Compound & System & Functional & Remark & Result \\
\hline
bare copper(111) & reaction [C4H9S]* + Cu(hfac)2 → hfac* + [C4H9S]Cu(hfac)* (Cu(hfac)2 = bis(hexafluoroacetylacetonato)copper) at a full inhibitor layer of butanethiol (bound by BuSH → C4H9S* + ½ H2; 6.1 per nm²), in-plane cell area 1.48 nm², pressure of the gas 10 Pa & transition-state theory on rev-vdW-DF2//r2SCAN+rVV10 & not checked against measurements; a higher saddle may lie on the way; a product has no bond to the surface, and might desorb; a surface atom is drawn up, over an unknown barrier; an inhibitor lifts off the surface, over an unknown barrier; from a constrained structure, not a true saddle; includes a rearrangement of the surface; the product can fall back, so it assumes a further step that takes 1 s; the top may be a constrained point on the way into the layer; with estimated vibrations & log10 of the net rate per site in s⁻¹, ignoring competing reactions (150 °C) -17.0; log10 of the net rate per site in s⁻¹, ignoring competing reactions (250 °C) -16.1; log10 of the net rate per site in s⁻¹, ignoring competing reactions (350 °C) -15.7 \\
bare tungsten(110) & reaction [C3H4F3S]* + Hf(NMe2)4 → NMe2* + [C3H4F3S]Hf(NMe2)3 (Hf(NMe2)4 = tetrakis(dimethylamido)hafnium) at a full inhibitor layer of CF3C2H4SH (bound by CF3C2H4SH → C3H4SF3* + ½ H2; 6.1 per nm²), less one molecule per cell,, in-plane cell area 1.48 nm², pressure of the gas 10 Pa & transition-state theory on rev-vdW-DF2//r2SCAN+rVV10 & not checked against measurements; an inhibitor lifts off the surface, over an unknown barrier; from a constrained structure, not a true saddle; the final products' energy is unknown; the reference layer relaxed to a lower form; with estimated vibrations & log10 of the net rate per site in s⁻¹, ignoring competing reactions (150 °C) -87.4; log10 of the net rate per site in s⁻¹, ignoring competing reactions (250 °C) -72.0; log10 of the net rate per site in s⁻¹, ignoring competing reactions (350 °C) -61.5 \\
clean TiN (100) facet & reaction [C7H6O]* + Mo(CO)6 → [C7H6O]Mo(CO)5* + CO at a full inhibitor layer of benzaldehyde (bound by benzaldehyde → benzaldehyde*; 2.2 per nm²), in-plane cell area 1.78 nm², pressure of the gas 10 Pa & transition-state theory on r2SCAN+rVV10 & not checked against measurements; a higher saddle may lie on the way; its electronic state is in doubt; no saddle was found; other bonds change too; the products lie above the transition state; with estimated vibrations & log10 of the net rate per site in s⁻¹, ignoring competing reactions (150 °C) -4.7; log10 of the net rate per site in s⁻¹, ignoring competing reactions (250 °C) -4.0; log10 of the net rate per site in s⁻¹, ignoring competing reactions (350 °C) -3.6 \\
chlorinated monoclinic HfO₂(1̄11) slab with a terminal Cl density of 2.3 nm⁻² and a bridging Cl density of 6.9 nm⁻² & reaction Cl* + Hf(NMe2)4 → NMe2* + HfCl(NMe2)3 (Hf(NMe2)4 = tetrakis(dimethylamido)hafnium), in-plane cell area 1.31 nm², pressure of the gas 10 Pa & transition-state theory on HSE06-D3(BJ)//r2SCAN+rVV10 & r2SCAN+rVV10 missed its lab check on sticking probabilities; a lower path may exist; includes the strain of a crowded layer & log10 of the net rate per site in s⁻¹, ignoring competing reactions (150 °C) -14.9; log10 of the net rate per site in s⁻¹, ignoring competing reactions (250 °C) -13.2; log10 of the net rate per site in s⁻¹, ignoring competing reactions (350 °C) -12.0; log10 of the net rate per site in s⁻¹, ignoring competing reactions (450 °C) -11.1 \\
methylated amorphous SiO2 (a model of SiOCH), with 2.8 Si-CH3 and 1.4 OH per nm², carrying the product of O-H* + Mo(MeCp)(CO)2(NO) → O-Mo(CO)2(NO)* + MeCpH & reaction Mo(CO)2(NO)* + H2 → MoH(CO)2(NO)* + H* (with that H on an atom that held the fragment), in-plane cell area 1.45 nm², pressure of the gas 10 Pa & transition-state theory on rev-vdW-DF2//r2SCAN+rVV10 & not checked against measurements; one patch of a glass that a learned potential made; the product can fall back, so it assumes a further step that takes 1 s; the slab may have a lower form; with estimated vibrations & log10 of the net rate per site in s⁻¹, ignoring competing reactions (150 °C) -21.7; log10 of the net rate per site in s⁻¹, ignoring competing reactions (250 °C) -19.7; log10 of the net rate per site in s⁻¹, ignoring competing reactions (350 °C) -18.4; log10 of the net rate per site in s⁻¹, ignoring competing reactions (450 °C) -17.5 \\
bare ruthenium(0001) & reaction HfCp(NMe2)3 → C11H22HfN3* + H* (by C-H scission; HfCp(NMe2)3 = (cyclopentadienyl)tris(dimethylamido)hafnium) at a full inhibitor layer of (dimethylamino)dimethyl(octyl)silane (bound by SiMe2(nOct)(NMe2) → SiC12H28N* + ½ H2; 1.9 per nm²), less one molecule per cell,, in-plane cell area 1.57 nm², pressure of the gas 10 Pa & transition-state theory on rev-vdW-DF2//r2SCAN+rVV10 & not checked against measurements; assumes that the H is carried off; the reference layer relaxed to a lower form; with estimated vibrations & log10 of the net rate per site in s⁻¹, ignoring competing reactions (150 °C) -3.9; log10 of the net rate per site in s⁻¹, ignoring competing reactions (250 °C) -4.5; log10 of the net rate per site in s⁻¹, ignoring competing reactions (350 °C) -4.8 \\